Calculated properties

Task: estimate the harmonic transition-state theory on rev-vdW-DF2 result for the reaction Rh(CH2CHCH2)* → Rh* + CH2CHCH2* on Al/Rh-terminated RhAl(110) precovered with 3.0 Cl per nm² (1.01 nm² of surface per periodic cell) (remark: this method missed its lab check on clean surfaces' barriers; DFT didn't follow the whole path).
Answer: log10 of the backward rate constant in s⁻¹ (300 °C, per site at unit coverages) 5.7

Task: estimate the r²SCAN-D4//ωB97X-D3(BJ) result for the product complex (PC) for the ligand exchange HfF<sub>4</sub>(g) + SiH<sub>2</sub>I<sub>2</sub>(g) → HfF<sub>3</sub>I(g) + SiH<sub>2</sub>FI(g) (S = 0) (remark: not checked against measurements).
Answer: enthalpy at 298 K relative to the separated reactants -49.2 kJ/mol

Task: estimate the rev-vdW-DF2 result for an ordered monolayer of the amine C18H39N (R-NH2 → RNH2*, R = octadecyl) on bare ZrN(100) (4.77 molecules per nm², 1 per cell) (remark: not checked against measurements).
Answer: reaction energy per molecule (from the uncoated surface and the gas, negative if favourable) -2.31 eV, reaction energy per area (from the uncoated surface and the gas, negative if favourable) -11.0 eV/nm² and work function of the uncoated surface 2.73 eV

Q: What does rev-vdW-DF2 give for diffusion of subsurface P toward the Pt(111) surface (2.1 P/nm², subsurface (≤ 2.15 Å deep) → surface, most stable site of each) (remark: not checked against measurements; the highest saddle may be that of a move along the surface)?
A: The overall barrier (without zero-point energy) is 0.42 eV, the zero-point correction to the barrier is -0.02 eV and the rate prefactor (300 °C) is 6.6e+12 s⁻¹.

Q: What does optB88-vdW//rev-vdW-DF2 give for the reaction Rh(CH2CHCH2)(CO)2* → Rh(CH2CHCH2)(CO)* + CO* on Si-terminated MnP-type RhSi(011) (axes b < a < c) precovered with 20.2 Rh per nm² (1.58 nm² of surface per periodic cell) (remark: the same calculation in rev-vdW-DF2 missed its lab check on clean surfaces' barriers; the surface itself rearranges)?
A: The energy of the transition state relative to the gas-phase reactant is -4.35 eV.

Task: estimate the RPBE on rescaled r²SCAN geometries result for boron interstitial migration in tetragonal MoSi<sub>2</sub> (I4/mmm) (remark: not checked against measurements).
Answer: migration barrier for diffusion in three dimensions (without zero-point energy) 2.51 eV and migration barrier for diffusion in three dimensions (with zero-point energy from r2SCAN) 2.46 eV

Q: What does LAK on r²SCAN geometries give for a Ga atom (bonded to 5 O; 3.59 Å from the defect) at an O vacancy (charge 0; the missing O was bonded to 2 Ga; nearest metals Ga at 1.4 Å, Ga at 1.6 Å, Ga at 2.7 Å, Ga at 3.6 Å and Ga at 3.6 Å) in amorphous Ga2O3 (remark: such values missed their lab check; a learned potential made the glass; the sign means little, as η is near 1)?
A: The quadrupole coupling C_Q of ⁷¹Ga is -16.2 MHz.

Task: estimate the RPBE//rev-vdW-DF2 result for SiBr<sub>2</sub>I* scission to SiBrI* + Br* on Si-terminated ZrSi<sub>2</sub> (021) (axis convention c < a < b) (remark: the saddle is mainly another motion than the bond's breaking).
Answer: activation barrier from the adsorbed reactant 0.24 eV

Q: What does transition-state theory on rev-vdW-DF2//r²SCAN+rVV10 give for the reaction O-H* + InEt3 → O-InEt2* + C2H6 (first ligand exchange) on amorphous InGaZnO<sub>4</sub> with a surface OH density of 6.9 nm⁻² (calculated in a cell of 1.16 square nanometers) (remark: r2SCAN+rVV10 missed its lab check on barriers; one patch of a glass that a learned potential made)?
A: The log10 of the rate constant of crossing the barrier in s⁻¹ (from the adsorbed state, 100 °C) is 9.9, the log10 of the rate constant of crossing the barrier in s⁻¹ (from the adsorbed state, 200 °C) is 10.4, the log10 of the rate constant of crossing the barrier in s⁻¹ (from the adsorbed state, 300 °C) is 10.8 and the log10 of the rate constant of crossing the barrier in s⁻¹ (from the adsorbed state, 400 °C) is 11.0.

Task: estimate the PBEsol result for the band of the symmetric N-H stretch of NH2 bonded to Hf (2 modes per cell) at the reacting site after the step N-Hf(NH2)(NEtMe)2* + NH3 → N-Hf(NH2)2(NEtMe)* + HNEtMe (earlier: Hf(NEtMe)4 binds at N-H and loses NEtMe as HNEtMe, then NH3 replaces the grafted group's NEtMe with NH2, releasing HNEtMe) on β-Si<sub>3</sub>N<sub>4</sub>(0001) functionalized with NH<sub>2</sub> at 6.0/nm² and NH at 6.0/nm² (cell covering 1.5 square nanometres) (remark: such values missed their lab check in r2SCAN+rVV10; the product may have lower forms).
Answer: harmonic wavenumber (intensity-weighted mean) 3415 cm-1

Q: What does LAK on r²SCAN geometries give for an O atom (bonded to 2 In and 2 Zn at 1.95 to 2.14 Å) in amorphous indium zinc oxide with an atomic In:Zn ratio of 1:1 (defect-free, melt-quenched sample 6) (remark: such values missed their lab check; a learned potential made the glass)?
A: The quadrupole coupling C_Q of ¹⁷O is 1.57 MHz.

Q: What does HSE06 give for the P<sub>Mg</sub> defect in cubic Mg<sub>3</sub>CdTe<sub>4</sub> (P-43m) (chemically ordered alloy) (remark: spin-orbit coupling matters here, and is left out; the host's gap may be too narrow)?
A: The transition level above valence band (+2/+1) is 0.31 eV, the transition level below conduction band (+2/+1) is 2.44 eV, the transition level above valence band (+1/0) is 1.54 eV, the transition level below conduction band (+1/0) is 1.21 eV, the transition level above valence band (0/-1) is 1.93 eV and the transition level below conduction band (0/-1) is 0.82 eV.

Q: What does r²SCAN give for one impact of a neutral 15 eV He atom on pristine tungsten (100) surface (normal incidence, impact line 1.86 Å from one top W atom and 1.91 Å from another top W atom, slab at 0 K, at peak force on the projectile) (remark: not checked against measurements; one trajectory, not a mean)?
A: The potential energy (relative to the slab at rest and the projectile far away) is 13.54 eV.

Task: estimate the DD-RSH-CAM result for the Be<sub>Hf</sub> defect in hafnon (HfSiO<sub>4</sub>) (remark: a charge may not be stable).
Answer: emission width at 300 K (electron capture at charge -1) 0.91 eV

Task: estimate the HSE06-D3(BJ)//r²SCAN+rVV10 with a ωB97M-V cluster correction result for the reaction O-SiHCl2* + H2 → O-SiH2Cl* + HCl (co-reactant's ligand exchange; following O-H* + SiHCl3 → O-SiHCl2* + HCl; the grafted Si is bonded to one O of the surface) on (101) face of α-cristobalite (SiO<sub>2</sub>) bearing 4.9 single silanols (≡Si–OH) per square nanometre (calculated in a cell of 1.63 square nanometers) (remark: not checked against measurements).
Answer: adsorption energy before reaction (negative if bound) -0.07 eV, reaction energy (from the separated reactants to the separated products) 1.00 eV, reaction energy (from the separated reactants to the adsorbed products, before desorption) 0.81 eV and desorption energy of the gaseous product 0.19 eV

Q: What does vdW-DF2 give for dicobalt hexacarbonyl tert-butylacetylene adsorbed on bare TiN(111), ending in Ti (coverage 0.68 per nm², intact) (remark: the same calculation in r2SCAN+rVV10 missed its lab check; partly dissociated, with a bond stretched by over 18%; at best metastable, as a reacted form is lower in r2SCAN+rVV10)?
A: The adsorption energy (negative if bound) is -10.26 eV.

Q: What does HSE06 at r²SCAN's lattice give for the C<sub>As</sub>-Se<sub>As</sub> complex in zincblende GaAs (F-43m) (charge 0, Cs symmetry, local vibrational mode: the 2nd highest of 3)?
A: The harmonic wavenumber (64-site cell, one k-point) is 585 cm-1.

Task: estimate the r²SCAN on r²SCAN+rVV10 geometries result for a free-standing HfO<sub>2</sub> slab (parent phase: polar orthorhombic Pca21, orientation: (111), cation layers: 6) (P along [001], 1×2 supercell, 2 each of OH⁻ on the (+) polar surface and H⁺ on the (−) polar surface, Hf-site doping with 2 Al plus 1 O vacancy per 90 Å² supercell, Al in cation layer 1 counted from the (−) surface) (remark: not checked against measurements; includes a lasting rearrangement of the host).
Answer: solution energy (taking up corundum and giving off monoclinic HfO2) 0.488 eV per Al

Q: What does r²SCAN give for an O atom (bonded to 3 In and 1 Zn; 3.48 Å from the defect) at two interstitial H from a split H2 (charge 0; as one H on metal and a hydroxyl; the metals nearest to either H are Zn at 1.8 Å, In at 2.0 Å, Zn at 2.5 Å, In at 2.6 Å and In at 2.6 Å) in amorphous indium zinc oxide with an atomic In:Zn ratio of 2:1 (remark: such values missed their lab check; a learned potential made the glass)?
A: The quadrupole coupling C_Q of ¹⁷O is 3.25 MHz and the field-gradient asymmetry η is 0.40.

Task: estimate the ωB97M-V/SMD//B3LYP-D4 result for Si-H oxidation of SiH<sub>2</sub>(OH)-H by H<sub>2</sub>O<sub>2</sub>(aq) (1 M etchant, +3 explicit H2O, multi-step oxidation) (remark: this method missed its lab check).
Answer: Gibbs energy of the reactant complex relative to the separated reactants (25 °C) 23.2 kJ/mol, Gibbs energy of the intermediate relative to the separated reactants (adduct, 25 °C) 76.8 kJ/mol, Gibbs energy of the second transition state relative to the separated reactants (H-O forms, Si-H breaks, O-O breaks and H transfer, 25 °C) 116.4 kJ/mol and Gibbs energy of the product complex relative to the separated reactants (25 °C) -427.1 kJ/mol

Task: estimate the LDA result for ZB AlN containing 12.5% lithium and 12.5% tantalum (cation basis) (zero pressure, one Al<sub>36</sub>Li<sub>6</sub>Ta<sub>6</sub>N<sub>48</sub> SQS) (remark: not checked against measurements).
Answer: lattice constant a 4.414 Å

Task: estimate the harmonic transition-state theory on r²SCAN+rVV10//rev-vdW-DF2 result for CH<sub>2</sub>C(O)CHCC(ads) → CH<sub>2</sub>CCHCC(ads) + O(ads) on Al-terminated NiAl(100) (remark: the same calculation in rev-vdW-DF2 missed its lab check on barriers; no saddle was found on the path).
Answer: log10 of the forward rate constant in s⁻¹ (200 °C) 3.5, log10 of the forward rate constant in s⁻¹ (300 °C) 5.3, log10 of the forward rate constant in s⁻¹ (400 °C) 6.6 and log10 of the backward rate constant in s⁻¹ (300 °C, per site at unit coverages) 3.3

Q: What does r²SCAN give for La substituting for Ta in amorphous TaB<sub>2</sub> (averaged over sites) (remark: not checked against measurements; a learned potential made the glass; other atoms move most in some hops; some hops differ from the host atom's; only 2 sites gave a value; sites were chosen for an easy hop of the host's atom)?
A: The activation energy of the vacancy hop relative to Ta's own (barrier difference less binding) is -1.84 eV.

Task: estimate the harmonic transition-state theory on rev-vdW-DF2 result for the reaction Ru(dmbd)(CO)3* → Ru(CO)3* + dmbd* on Al-terminated RuAl(100) precovered with 6.2 CH3 per nm² (1.61 nm² cell, dmbd: 2,3-dimethylbutadiene) (remark: this method missed its lab check on clean surfaces' barriers; a lower path may have been missed; DFT didn't follow the whole path; may be too fast, as any rise to the separated fragments isn't counted).
Answer: log10 of the forward rate constant in s⁻¹ (200 °C) -1.6, log10 of the forward rate constant in s⁻¹ (300 °C) 0.9, log10 of the forward rate constant in s⁻¹ (400 °C) 2.6 and log10 of the reaction probability per collision from the gas (300 °C, if the layer doesn't block it) -12.2

Q: What does ωB97M-V/SMD//B3LYP-D4 with 12 explicit outer waters give for the aqueous equilibrium [VO(C2HO4)(OH)(H2O)2]⁺ + C2H2O4 ⇌ [VO(C2HO4)(C2H2O4)(OH)(H2O)2]⁺ (ligand, in any protonation state: oxalate) (remark: not checked against measurements, and ωB97M-V/SMD's mean absolute error on binding constants is 2.5 log units; a species often fell apart among outer waters)?
A: The log10 of the equilibrium constant at 25 °C is -2.0 and the standard Gibbs energy of reaction at 25 °C is 11.3 kJ/mol.

Q: What does HSE06 give for the Pd<sub>Pb</sub> defect in rocksalt PbS?
A: The distance from the Pd atom to its nearest neighbour, S (charge 0) is 2.43 Å, the displacement of the Pd atom from the lattice site (charge 0) is 0.01 Å, the distance from the Pd atom to its nearest neighbour, S (charge -2) is 2.42 Å and the displacement of the Pd atom from the lattice site (charge -2) is 1.48 Å.

Q: What does PBEsol ΔSCF on r²SCAN geometries give for the V<sub>As</sub>-H<sub>i</sub> complex in zincblende AlAs (F-43m) (charge +2, atom: Al with 3 As at 2.39 to 2.40 Å, 2.9 Å from the defect) (remark: such values missed their lab check, which had only other elements; one k-point can split like atoms by about 0.3 eV)?
A: The core-level Al 2p binding-energy shift (relative to the perfect crystal) is 1.13 eV.

Q: What does PBEsol give for the Cl<sub>i</sub> defect in trigonal Cu<sub>2</sub>Al<sub>3</sub> (P-3m1) (one host Cu atom pushed out of its lattice position) (remark: not checked against measurements; a lower pair with a displaced host atom isn't counted)?
A: The formation energy relative to that of Cl's most stable site (extreme Cu-rich limit, where a native defect costs no energy) is 0.00 eV, the formation energy relative to that of Cl's most stable site (extreme Al-rich limit, where a native defect costs no energy) is 0.26 eV and the formation energy relative to that of Cl's most stable site (chemical potentials midway between their two extremes) is 0.06 eV.

Q: What does B3LYP-D4/C-PCM give for the third transition state of NH<sub>3</sub> attack on the silicon nitride model cluster Si(NHSiH<sub>3</sub>)<sub>3</sub>-NH<sub>2</sub> in aqueous solution (Si–N cleavage pathway) (3 further explicit waters, etchant at 1 mol/L, associative path; at this point: Si-N forms)?
A: The Si-N distance (bond to the leaving group) is 2.025 Å, the magnitude of the imaginary frequency is 70 cm-1, the Si-N distance (forming bond) is 2.794 Å and the angle between the forming bond and the bond to the leaving group is 82 degrees.

Task: estimate the harmonic transition-state theory on RPBE//rev-vdW-DF2 result for O<sub>3</sub>* dissociation to O<sub>2</sub>* + O* on PF<sub>3</sub>/Ru(0001) with 2.9 PF<sub>3</sub> species/nm² (1.02 nm² of surface per periodic cell) (remark: an adsorbed state may be short-lived; only a state on top of the layer, and a chemisorbed one may have been missed; it may split as it lands; no saddle was found on the path).
Answer: log10 of the forward rate constant in s⁻¹ (200 °C) 13.0, log10 of the forward rate constant in s⁻¹ (300 °C) 13.1 and log10 of the forward rate constant in s⁻¹ (400 °C) 13.1

Q: What does rev-vdW-DF2 give for CH<sub>3</sub>CCH on the Si/Ti-terminated (0001) surface of Ti<sub>5</sub>Si<sub>3</sub> (remark: this method missed its lab check on binding energies; the program warned about an electronic state)?
A: The harmonic free energy of adsorption at 10 Pa (200 °C) is -2.95 eV, the harmonic free energy of adsorption at 10 Pa (300 °C) is -2.67 eV and the harmonic free energy of adsorption at 10 Pa (400 °C) is -2.39 eV.

Task: estimate the LAK on r²SCAN geometries result for an O atom (bonded to 2 In and 2 Ga; 3.17 Å from the defect) at interstitial H (charge -1; as H on metal; nearest metals Ga at 1.7 Å, In at 2.1 Å, Zn at 3.5 Å, Ga at 3.6 Å and Ga at 3.8 Å) in amorphous oxide with a metal composition of In:Ga:Zn = 1:2:1 (remark: such values missed their lab check; a learned potential made the glass; usually not the lowest form at this charge; includes a lasting rearrangement of the glass).
Answer: quadrupole coupling C_Q of ¹⁷O -1.72 MHz